Calculated properties

hydroxylated (-111) surface of monoclinic HfO2 (2.3 μ1-OH and 2.3 bridging OH per nm²) with 4.6 HCl per nm² adsorbed, 1.31 nm² cell by r2SCAN+rVV10 (remark: from a provisional projection) => mean Cl-Hf ICOHP (added Cl bonded to 1 Hf) -3.83 eV, mean Cl-Hf bond order ICOBI (added Cl bonded to 1 Hf) 0.59